[ωB97M-V/SMD//B3LYP-D4] intermediate in the aqueous cleavage of the Si-C bond of Si(OH)3-CH2Cl (a cluster model of a low-k film, as made or after a plasma) by water, 3 further explicit waters, in pure water, associative path; at this point: adduct: Si-C WBO (bond to leaving group) = 0.72, IAO net charge q(Si) of the central atom = 1.79 e, IAO charge on the leaving C = -0.69 e
[ωB97M-V/SMD//B3LYP-D4] second transition state in the aqueous cleavage of the Si-C bond of Si(OSiH3)2(OH)-CH3 (a cluster model of a low-k organosilicate) by HF, 3 further explicit waters, etchant at 1 mol/L, associative path; at this point: Si-C breaks and H transfer: Si-C WBO (bond to leaving group) = 0.44, IAO net charge q(Si) of the central atom = 1.87 e, IAO charge on the leaving C = -0.87 e
[ωB97M-V/SMD//B3LYP-D4] the first intermediate in the aqueous cleavage of the Si-C bond of Si(NH2)3-CH2SiH3 (a cluster model of SiCN) by HF, 3 further explicit waters, etchant at 1 mol/L, associative path; at this point: adduct: Si-C WBO (bond to leaving group) = 0.75, IAO net charge q(Si) of the central atom = 1.71 e, IAO charge on the leaving C = -1.11 e, WBI(Si–F, new bond) = 0.46
[ωB97M-V/SMD//B3LYP-D4] second transition state in the aqueous cleavage of the Si-C bond of Si(OSiH3)3-CH3 (a cluster model of a low-k organosilicate) by OH⁻ with N(CH3)4⁺, 3 further explicit waters, etchant at 1 mol/L, its parts already together, associative path; at this point: Si-C breaks and H transfer: Si-C WBO (bond to leaving group) = 0.22, IAO net charge q(Si) of the central atom = 1.85 e, IAO charge on the leaving C = -1.02 e
[ωB97M-V/SMD//B3LYP-D4] the intermediate in the aqueous cleavage of the Si-C bond of Si(OH)F2-CH2SiH3 (a cluster model of SiC or SiCO) by water, 3 further explicit waters, in pure water, associative path; at this point: adduct: Si-C WBO (bond to leaving group) = 0.77, IAO net charge q(Si) of the central atom = 1.88 e, IAO charge on the leaving C = -1.13 e
[ωB97M-V/SMD//B3LYP-D4] transition state in the aqueous cleavage of the Si-C bond of Si(OH)3-CH2SiH3 (a cluster model of SiC or SiCO) by water, 2 further explicit waters, in pure water, direct path with no adduct; at this point: Si-O forms, Si-C breaks and H transfer: Si-C WBO (bond to leaving group) = 0.17, IAO net charge q(Si) of the central atom = 1.91 e, IAO charge on the leaving C = -1.23 e, forming-bond Si–O Wiberg index = 0.67
[ωB97M-V/SMD//B3LYP-D4] the first transition state in the aqueous cleavage of the Si-C bond of Si(OSiH3)(OH)2-CH3 (a cluster model of a low-k organosilicate) by water, 3 further explicit waters, in pure water, associative path; at this point: Si-O forms and 2 H transfers: Si-C WBO (bond to leaving group) = 0.77, IAO net charge q(Si) of the central atom = 1.76 e, IAO charge on the leaving C = -0.91 e, forming-bond Si–O Wiberg index = 0.49
[ωB97M-V/SMD//B3LYP-D4] first transition state in the aqueous cleavage of the Si-C bond of SiF3-CH3 (a cluster model of a low-k organosilicate) by HF2⁻, 1 further explicit water, etchant at 1 mol/L, associative path; at this point: Si-F forms and H transfer: Si-C WBO (bond to leaving group) = 0.84, IAO net charge q(Si) of the central atom = 1.99 e, IAO charge on the leaving C = -0.95 e, forming-bond Si–F Wiberg index = 0.13
[ωB97M-V/SMD//B3LYP-D4] intermediate in the aqueous cleavage of the Si-C bond of Si(OH)3-CH2SiH3 (a cluster model of SiC or SiCO) by OH⁻ with N(CH3)4⁺, 3 further explicit waters, etchant at 1 mol/L, its parts already together, associative path; at this point: adduct: Si-C WBO (bond to leaving group) = 0.72, IAO net charge q(Si) of the central atom = 1.76 e, IAO charge on the leaving C = -1.11 e
[ωB97M-V/SMD//B3LYP-D4] the intermediate in the aqueous cleavage of the Si-C bond of Si(OH)3-CH3 (a cluster model of a low-k organosilicate) by water (helped by ethylenediamine), 3 further explicit waters, etchant at 1 mol/L, associative path; at this point: adduct: Si-C WBO (bond to leaving group) = 0.75, IAO net charge q(Si) of the central atom = 1.76 e, IAO charge on the leaving C = -0.92 e
[ωB97M-V/SMD//B3LYP-D4] the first transition state in the aqueous cleavage of the Si-C bond of SiF3-CH3 (a cluster model of a low-k organosilicate) by acid hydrolysis with H3O⁺, 3 further explicit waters, etchant at 1 mol/L, associative path; at this point: Si-O forms and H transfer: Si-C WBO (bond to leaving group) = 0.79, IAO net charge q(Si) of the central atom = 1.95 e, IAO charge on the leaving C = -0.95 e, forming-bond Si–O Wiberg index = 0.45
[ωB97M-V/SMD//B3LYP-D4] second intermediate in the aqueous cleavage of the Si-C bond of SiF3-CH3 (a cluster model of a low-k organosilicate) by water, 2 further explicit waters, in pure water, associative path; at this point: adduct: Si-C WBO (bond to leaving group) = 0.78, IAO net charge q(Si) of the central atom = 1.92 e, IAO charge on the leaving C = -0.94 e, WBI(Si–O, new bond) = 0.64
[ωB97M-V/SMD//B3LYP-D4] second transition state in the aqueous oxidation of the Si-C bond of Si(OSiH3)3-CH3 (a cluster model of a low-k organosilicate) by HO2⁻, 3 further explicit waters, etchant at 1 mol/L, multistep oxidation; at this point: C-O forms, Si-C breaks and O-O breaks (remark: probably too high, as this functional overestimates saddles with a long O-O bond): Si-C WBO (bond to leaving group) = 0.44, IAO net charge q(Si) of the central atom = 1.80 e, IAO charge on the leaving C = -0.74 e
[ωB97M-V/SMD//B3LYP-D4] second transition state in the aqueous cleavage of the Si-C bond of Si(OSiH3)(OH)2-CH3 (a cluster model of a low-k organosilicate) by HF2⁻, 3 further explicit waters, etchant at 1 mol/L, associative path; at this point: Si-C breaks and H transfer: Si-C WBO (bond to leaving group) = 0.42, IAO net charge q(Si) of the central atom = 1.88 e, IAO charge on the leaving C = -0.88 e
[ωB97M-V/SMD//B3LYP-D4] first transition state in the aqueous cleavage of the Si-C bond of SiF3-CH(SiH3)2 (a cluster model of SiC or SiCO) by water, 3 further explicit waters, in pure water, associative path; at this point: 2 Si-O bonds form: Si-C WBO (bond to leaving group) = 0.77, IAO net charge q(Si) of the central atom = 1.90 e, IAO charge on the leaving C = -1.28 e
[ωB97M-V/SMD//B3LYP-D4] intermediate in the aqueous cleavage of the Si-C bond of Si(CH2SiH3)F2-CH2SiH3 (a cluster model of SiC or SiCO) by acid hydrolysis with H3O⁺, 3 further explicit waters, etchant at 1 mol/L, direct path with no adduct; at this point: with the bond whole: Si-C WBO (bond to leaving group) = 0.57, IAO net charge q(Si) of the central atom = 1.94 e, IAO charge on the leaving C = -1.07 e
[ωB97M-V/SMD//B3LYP-D4] second activated complex formed as water breaks the Si–C bond of Si(NH2)3-CH2SiH3 (a cluster mimicking SiCN) in an aqueous medium, 3 further explicit waters, in pure water, associative path; at this point: Si-O forms and 2 H transfers: Si-C WBO (bond to leaving group) = 0.75, IAO net charge q(Si) of the central atom = 1.66 e, IAO charge on the leaving C = -1.08 e, forming-bond Si–O Wiberg index = 0.14
[ωB97M-V/SMD//B3LYP-D4] second transition state in the aqueous cleavage of the Si-C bond of Si(OH)3-CH2SiH3 (a cluster model of SiC or SiCO) by F⁻, 2 further explicit waters, etchant at 1 mol/L, associative path; at this point: Si-C breaks and H transfer: Si-C WBO (bond to leaving group) = 0.14, IAO net charge q(Si) of the central atom = 1.96 e, IAO charge on the leaving C = -1.23 e
[ωB97M-V/SMD//B3LYP-D4] intermediate in the aqueous cleavage of the Si-C bond of SiF3-CH(SiH3)2 (a cluster model of SiC or SiCO) by water, 3 further explicit waters, in pure water, associative path; at this point: adduct: Si-C WBO (bond to leaving group) = 0.69, IAO net charge q(Si) of the central atom = 1.87 e, IAO charge on the leaving C = -1.28 e
[ωB97M-V/SMD//B3LYP-D4] second transition state in the aqueous cleavage of the Si-C bond of Si(OH)3-CH2SiH3 (a cluster model of SiC or SiCO) by acid hydrolysis with H3O⁺, no further explicit waters, etchant at 1 mol/L, direct path with no adduct; at this point: Si-O forms and Si-C breaks: Si-C WBO (bond to leaving group) = 0.40, IAO net charge q(Si) of the central atom = 1.95 e, IAO charge on the leaving C = -1.02 e, forming-bond Si–O Wiberg index = 0.09
[ωB97M-V/SMD//B3LYP-D4] the intermediate in the aqueous cleavage of the Si-C bond of SiF3-CH3 (a cluster model of a low-k organosilicate) by HF2⁻, no further explicit waters, etchant at 1 mol/L, associative path; at this point: adduct: Si-C WBO (bond to leaving group) = 0.78, IAO net charge q(Si) of the central atom = 1.96 e, IAO charge on the leaving C = -0.95 e
[ωB97M-V/SMD//B3LYP-D4] first transition state in the aqueous oxidation of the Si-C bond of Si(OH)3-CH2SiH3 (a cluster model of SiC or SiCO) by H2O2, 3 further explicit waters, etchant at 1 mol/L, multistep oxidation; at this point: Si-O forms and 2 H transfers: Si-C WBO (bond to leaving group) = 0.72, IAO net charge q(Si) of the central atom = 1.78 e, IAO charge on the leaving C = -1.12 e, forming-bond Si–O Wiberg index = 0.40
[ωB97M-V/SMD//B3LYP-D4] first transition state in the aqueous cleavage of the Si-C bond of SiF3-CH2SiH3 (a cluster model of SiC or SiCO) by HF, 3 further explicit waters, etchant at 1 mol/L, associative path; at this point: Si-F forms and H transfer: Si-C WBO (bond to leaving group) = 0.82, IAO net charge q(Si) of the central atom = 1.98 e, IAO charge on the leaving C = -1.14 e, forming-bond Si–F Wiberg index = 0.16
[ωB97M-V/SMD//B3LYP-D4] the intermediate in the aqueous cleavage of the Si-C bond of SiF3-CH(SiH3)2 (a cluster model of SiC or SiCO) by F⁻, 3 further explicit waters, etchant at 1 mol/L, associative path; at this point: adduct: Si-C WBO (bond to leaving group) = 0.66, IAO net charge q(Si) of the central atom = 1.89 e, IAO charge on the leaving C = -1.28 e, WBI(Si–O, new bond) = 0.34
[ωB97M-V/SMD//B3LYP-D4] first transition state in the aqueous cleavage of the Si-C bond of Si(OH)F2-CH3 (a cluster model of a low-k organosilicate) by OH⁻, 3 further explicit waters, etchant at 1 mol/L, associative path; at this point: Si-O forms and 2 H transfers: Si-C WBO (bond to leaving group) = 0.79, IAO net charge q(Si) of the central atom = 1.89 e, IAO charge on the leaving C = -0.94 e, forming-bond Si–O Wiberg index = 0.27
[ωB97M-V/SMD//B3LYP-D4] third intermediate in the aqueous cleavage of the Si-C bond of Si(OH)F2-CH3 (a cluster model of a low-k organosilicate) by HF2⁻, 3 further explicit waters, etchant at 1 mol/L, associative path; at this point: adduct: Si-C WBO (bond to leaving group) = 0.73, IAO net charge q(Si) of the central atom = 1.89 e, IAO charge on the leaving C = -0.93 e
[ωB97M-V/SMD//B3LYP-D4] second transition state in the aqueous cleavage of the Si-C bond of SiF-CH2 at a corner of the cage Si4(CH2)6, whose other corners bear H (a cluster model of SiC) by HF2⁻, 3 further explicit waters, etchant at 1 mol/L, associative path; at this point: Si-C breaks and H transfer: Si-C WBO (bond to leaving group) = 0.28, IAO net charge q(Si) of the central atom = 1.73 e, IAO charge on the leaving C = -1.16 e
[ωB97M-V/SMD//B3LYP-D4] second transition state in the aqueous cleavage of the Si-C bond of Si(OH)3-CH2NH2 (a cluster model of a low-k film, as made or after a plasma) by HF2⁻, 3 further explicit waters, etchant at 1 mol/L, associative path; at this point: Si-C breaks and H transfer: Si-C WBO (bond to leaving group) = 0.17, IAO net charge q(Si) of the central atom = 1.93 e, IAO charge on the leaving C = -0.70 e
[ωB97M-V/SMD//B3LYP-D4] the intermediate in the aqueous cleavage of the Si-C bond of Si(OH)2F-CH2SiH3 (a cluster model of SiC or SiCO) by HF2⁻, 3 further explicit waters, etchant at 1 mol/L, associative path; at this point: adduct: Si-C WBO (bond to leaving group) = 0.74, IAO net charge q(Si) of the central atom = 1.88 e, IAO charge on the leaving C = -1.13 e
[ωB97M-V/SMD//B3LYP-D4] first transition state in the aqueous cleavage of the Si-C bond of Si(OH)3-CH2SiH3 (a cluster model of SiC or SiCO) by OH⁻, 3 further explicit waters, etchant at 1 mol/L, associative path; at this point: Si-O forms: Si-C WBO (bond to leaving group) = 0.75, IAO net charge q(Si) of the central atom = 1.80 e, IAO charge on the leaving C = -1.12 e, forming-bond Si–O Wiberg index = 0.20
[ωB97M-V/SMD//B3LYP-D4] the second transition state in the aqueous cleavage of the Si-C bond of Si(OSiH3)3-CH3 (a cluster model of a low-k organosilicate) by water (helped by NH3), 3 further explicit waters, etchant at 1 mol/L, associative path; at this point: Si-C breaks and H transfer: Si-C WBO (bond to leaving group) = 0.23, IAO net charge q(Si) of the central atom = 1.86 e, IAO charge on the leaving C = -1.01 e
[ωB97M-V/SMD//B3LYP-D4] the first intermediate in the aqueous cleavage of the Si-C bond of SiF-CH2 at a corner of the cage Si4(CH2)6, whose other corners bear H (a cluster model of SiC) by water, 3 further explicit waters, in pure water, associative path; at this point: adduct: Si-C WBO (bond to leaving group) = 0.70, IAO net charge q(Si) of the central atom = 1.58 e, IAO charge on the leaving C = -1.10 e, WBI(Si–O, new bond) = 0.52